First-principles data

## CdBeO2 [Pna2_1]
r2SCAN meta-GGA results
V_zz at the Cd nucleus: 4.63 ×10²¹ V/m²
EFG asymmetry parameter η at the Cd site: 0.69
V_zz at the Be nucleus: -0.068 ×10²¹ V/m²
EFG asymmetry parameter η at the Be site: 0.75
Be quadrupolar coupling constant C_Q (absolute value): 0.087 MHz
position of the highest-frequency peak in the beryllium NQR spectrum: 0.047 MHz

## Ce3TaO6Br3 [P6_3/m]
r²SCAN+U results
V_zz at the Ta nucleus: -44.6 ×10²¹ V/m²
EFG asymmetry parameter η at the Ta site: 0.00
Ta quadrupolar coupling constant C_Q (absolute value): 3422 MHz
position of the highest-frequency peak in the tantalum NQR spectrum: 733 MHz
V_zz at the O nucleus: -1.31 ×10²¹ V/m²
EFG asymmetry parameter η at the O site: 0.72

## SrCu2In3 [P6/mmm]
r2SCAN meta-GGA results
V_zz at the Sr nucleus: 2.87 ×10²¹ V/m²
EFG asymmetry parameter η at the Sr site: 0.00
Sr quadrupolar coupling constant C_Q (absolute value): 21.2 MHz
position of the highest-frequency peak in the strontium NQR spectrum: 3.53 MHz
V_zz at the Cu nucleus: -0.51 ×10²¹ V/m²
EFG asymmetry parameter η at the Cu site: 0.00

## CaMgZn [Cmcm]
r2SCAN meta-GGA results
V_zz at the Ca nucleus: 1.08 ×10²¹ V/m²
EFG asymmetry parameter η at the Ca site: 0.51
Ca quadrupolar coupling constant C_Q (absolute value): 1.07 MHz
position of the highest-frequency peak in the calcium NQR spectrum: 0.222 MHz
V_zz at the Mg nucleus: 1.18 ×10²¹ V/m²
EFG asymmetry parameter η at the Mg site: 0.11

## SrFe2P2 [I4/mmm]
r2SCAN meta-GGA results
V_zz at the Sr nucleus: -2.56 ×10²¹ V/m²
EFG asymmetry parameter η at the Sr site: 0.12
Sr quadrupolar coupling constant C_Q (absolute value): 18.9 MHz
position of the highest-frequency peak in the strontium NQR spectrum: 3.14 MHz
V_zz at the Fe nucleus: 2.43 ×10²¹ V/m²
EFG asymmetry parameter η at the Fe site: 0.47

## HoIrSi [Pnma]
r2SCAN meta-GGA results
V_zz at the Si nucleus: 1.83 ×10²¹ V/m²
EFG asymmetry parameter η at the Si site: 0.05

## K2ScUTe4 [P2/m]
r²SCAN+rVV10 results
V_zz at the Sc nucleus: 0.46 ×10²¹ V/m²
EFG asymmetry parameter η at the Sc site: 0.86
Sc quadrupolar coupling constant C_Q (absolute value): 2.47 MHz
position of the highest-frequency peak in the scandium NQR spectrum: 0.487 MHz

## CsLiSO3·2H2O [Cm]
r2SCAN meta-GGA results
V_zz at the Cs nucleus: 7.92 ×10²¹ V/m²
EFG asymmetry parameter η at the Cs site: 0.10
Cs quadrupolar coupling constant C_Q (absolute value): 0.657 MHz
position of the highest-frequency peak in the cesium NQR spectrum: 0.141 MHz
V_zz at the Li nucleus: 0.064 ×10²¹ V/m²
EFG asymmetry parameter η at the Li site: 0.27

## MgV4O8 [C2]
r²SCAN+U results
V_zz at the Mg nucleus: 0.61 ×10²¹ V/m²
EFG asymmetry parameter η at the Mg site: 0.29
Mg quadrupolar coupling constant C_Q (absolute value): 2.95 MHz
position of the highest-frequency peak in the magnesium NQR spectrum: 0.871 MHz

## RbTlHfBr6 [P-31c]
r²SCAN+rVV10 results
V_zz at the Hf nucleus: 0.23 ×10²¹ V/m²
EFG asymmetry parameter η at the Hf site: 0.00
Hf quadrupolar coupling constant C_Q (absolute value): 18.6 MHz
position of the highest-frequency peak in the hafnium NQR spectrum: 3.99 MHz
V_zz at the Br nucleus: 14.4 ×10²¹ V/m²
EFG asymmetry parameter η at the Br site: 0.49

## Zr2Al5Si [Pbam]
r2SCAN meta-GGA results
V_zz at the Zr nucleus: 0.49 ×10²¹ V/m²
EFG asymmetry parameter η at the Zr site: 0.46
Zr quadrupolar coupling constant C_Q (absolute value): 2.10 MHz
position of the highest-frequency peak in the zirconium NQR spectrum: 0.606 MHz
V_zz at the Si nucleus: 4.78 ×10²¹ V/m²
EFG asymmetry parameter η at the Si site: 0.00

## Na2AcCrH8 [P-3m1]
r2SCAN meta-GGA results
V_zz at the Na nucleus: -0.21 ×10²¹ V/m²
EFG asymmetry parameter η at the Na site: 0.06
Na quadrupolar coupling constant C_Q (absolute value): 0.537 MHz
position of the highest-frequency peak in the sodium NQR spectrum: 0.268 MHz
V_zz at the Ac nucleus: -22.9 ×10²¹ V/m²
EFG asymmetry parameter η at the Ac site: 0.00

## SrYCuTeS2 [Cmcm]
r²SCAN+rVV10 results
V_zz at the Sr nucleus: -3.23 ×10²¹ V/m²
EFG asymmetry parameter η at the Sr site: 0.53
Sr quadrupolar coupling constant C_Q (absolute value): 23.8 MHz
position of the highest-frequency peak in the strontium NQR spectrum: 3.88 MHz
V_zz at the Y nucleus: 3.66 ×10²¹ V/m²
EFG asymmetry parameter η at the Y site: 0.71

## CaLaCoO4 [I4mm]
r²SCAN+U results
V_zz at the Ca nucleus: -1.80 ×10²¹ V/m²
EFG asymmetry parameter η at the Ca site: 0.00
Ca quadrupolar coupling constant C_Q (absolute value): 1.78 MHz
position of the highest-frequency peak in the calcium NQR spectrum: 0.381 MHz
V_zz at the La nucleus: -10.9 ×10²¹ V/m²
EFG asymmetry parameter η at the La site: 0.00

## CsAtF [I4/mmm]
r²SCAN+rVV10 results
V_zz at the F nucleus: 3.66 ×10²¹ V/m²
EFG asymmetry parameter η at the F site: 0.00

## Al2(SeO4)3 [Pbcn]
r2SCAN meta-GGA results
V_zz at the Al nucleus: -0.65 ×10²¹ V/m²
EFG asymmetry parameter η at the Al site: 0.73
Al quadrupolar coupling constant C_Q (absolute value): 2.32 MHz
position of the highest-frequency peak in the aluminum NQR spectrum: 0.641 MHz

## FrBi(SO4)2 [R-3]
r2SCAN meta-GGA results
V_zz at the S nucleus: -2.86 ×10²¹ V/m²
EFG asymmetry parameter η at the S site: 0.00
S quadrupolar coupling constant C_Q (absolute value): 4.80 MHz
position of the highest-frequency peak in the sulfur NQR spectrum: 2.40 MHz

## CsAsH2 [Pmmn]
r²SCAN+rVV10 results
V_zz at the Cs nucleus: 1.73 ×10²¹ V/m²
EFG asymmetry parameter η at the Cs site: 0.64
Cs quadrupolar coupling constant C_Q (absolute value): 0.143 MHz
position of the highest-frequency peak in the cesium NQR spectrum: 0.029 MHz
V_zz at the As nucleus: -32.3 ×10²¹ V/m²
EFG asymmetry parameter η at the As site: 0.63

## Cs3TlFe2Cl8 [C2]
r²SCAN+U+rVV10 results
V_zz at the Tl nucleus: 4.28 ×10²¹ V/m²
EFG asymmetry parameter η at the Tl site: 0.85
V_zz at the Fe nucleus: 15.1 ×10²¹ V/m²
EFG asymmetry parameter η at the Fe site: 0.53

## Sr2Pd6GaGe [C2/m]
r2SCAN meta-GGA results
V_zz at the Sr nucleus: -0.68 ×10²¹ V/m²
EFG asymmetry parameter η at the Sr site: 0.98
Sr quadrupolar coupling constant C_Q (absolute value): 5.02 MHz
position of the highest-frequency peak in the strontium NQR spectrum: 0.768 MHz
V_zz at the Ga nucleus: -13.3 ×10²¹ V/m²
EFG asymmetry parameter η at the Ga site: 0.11

## EuAgW2O8 [C2/m]
r2SCAN meta-GGA results
V_zz at the Ag nucleus: -7.16 ×10²¹ V/m²
EFG asymmetry parameter η at the Ag site: 0.30

## SrRu2GeN [Cmcm]
r2SCAN meta-GGA results
V_zz at the Sr nucleus: 1.80 ×10²¹ V/m²
EFG asymmetry parameter η at the Sr site: 0.43
Sr quadrupolar coupling constant C_Q (absolute value): 13.3 MHz
position of the highest-frequency peak in the strontium NQR spectrum: 2.18 MHz
V_zz at the Ru nucleus: 8.73 ×10²¹ V/m²
EFG asymmetry parameter η at the Ru site: 0.87

## wurtzite BeSe [P63mc]
r2SCAN meta-GGA results
V_zz at the Be nucleus: 0.009 ×10²¹ V/m²
EFG asymmetry parameter η at the Be site: 0.00
Be quadrupolar coupling constant C_Q (absolute value): 0.012 MHz
position of the highest-frequency peak in the beryllium NQR spectrum: 0.006 MHz
V_zz at the Se nucleus: 0.99 ×10²¹ V/m²
EFG asymmetry parameter η at the Se site: 0.00

## Fe4Pd15Bi [P4/mmm]
r2SCAN meta-GGA results
V_zz at the Bi nucleus: 10.6 ×10²¹ V/m²
EFG asymmetry parameter η at the Bi site: 0.00
Bi quadrupolar coupling constant C_Q (absolute value): 108 MHz
position of the highest-frequency peak in the bismuth NQR spectrum: 18.0 MHz

## Ba2OTe [P4/nmm]
r²SCAN+rVV10 results
V_zz at the O nucleus: -1.38 ×10²¹ V/m²
EFG asymmetry parameter η at the O site: 0.00
O quadrupolar coupling constant C_Q (absolute value): 0.856 MHz
position of the highest-frequency peak in the oxygen NQR spectrum: 0.257 MHz
V_zz at the Te nucleus: -1.73 ×10²¹ V/m²
EFG asymmetry parameter η at the Te site: 0.00

## K3OCl [Pnma]
r²SCAN+rVV10 results
V_zz at the O nucleus: -0.73 ×10²¹ V/m²
EFG asymmetry parameter η at the O site: 0.92
O quadrupolar coupling constant C_Q (absolute value): 0.451 MHz
position of the highest-frequency peak in the oxygen NQR spectrum: 0.121 MHz
V_zz at the Cl nucleus: -0.33 ×10²¹ V/m²
EFG asymmetry parameter η at the Cl site: 0.09

## Ba2Au3ZnSb4 [P-4m2]
r²SCAN+rVV10 results
V_zz at the Ba nucleus: -2.35 ×10²¹ V/m²
EFG asymmetry parameter η at the Ba site: 0.78
Ba quadrupolar coupling constant C_Q (absolute value): 13.4 MHz
position of the highest-frequency peak in the barium NQR spectrum: 7.36 MHz
V_zz at the Zn nucleus: -1.31 ×10²¹ V/m²
EFG asymmetry parameter η at the Zn site: 0.00

## LaGaP [C2/m]
r²SCAN+rVV10 results
V_zz at the La nucleus: 6.67 ×10²¹ V/m²
EFG asymmetry parameter η at the La site: 0.05
La quadrupolar coupling constant C_Q (absolute value): 33.2 MHz
position of the highest-frequency peak in the lanthanum NQR spectrum: 7.11 MHz
V_zz at the Ga nucleus: -9.04 ×10²¹ V/m²
EFG asymmetry parameter η at the Ga site: 0.34

## Y2Ga2Al3 [C2/m]
r2SCAN meta-GGA results
V_zz at the Y nucleus: -3.62 ×10²¹ V/m²
EFG asymmetry parameter η at the Y site: 0.72
V_zz at the Ga nucleus: 4.72 ×10²¹ V/m²
EFG asymmetry parameter η at the Ga site: 0.10
Ga quadrupolar coupling constant C_Q (absolute value): 19.5 MHz
position of the highest-frequency peak in the gallium NQR spectrum: 9.77 MHz

## Ba2PtBiN [P4/mmm]
r²SCAN+rVV10 results
V_zz at the Ba nucleus: 12.4 ×10²¹ V/m²
EFG asymmetry parameter η at the Ba site: 0.15
Ba quadrupolar coupling constant C_Q (absolute value): 70.5 MHz
position of the highest-frequency peak in the barium NQR spectrum: 35.4 MHz
V_zz at the Bi nucleus: 79.0 ×10²¹ V/m²
EFG asymmetry parameter η at the Bi site: 0.00

## Ti4Ge2CO [P-3m1]
r2SCAN meta-GGA results
V_zz at the O nucleus: -0.80 ×10²¹ V/m²
EFG asymmetry parameter η at the O site: 0.00
O quadrupolar coupling constant C_Q (absolute value): 0.497 MHz
position of the highest-frequency peak in the oxygen NQR spectrum: 0.149 MHz

## ScPd4Al3 [R-3m]
r2SCAN meta-GGA results
V_zz at the Sc nucleus: -0.26 ×10²¹ V/m²
EFG asymmetry parameter η at the Sc site: 0.00
Sc quadrupolar coupling constant C_Q (absolute value): 1.38 MHz
position of the highest-frequency peak in the scandium NQR spectrum: 0.295 MHz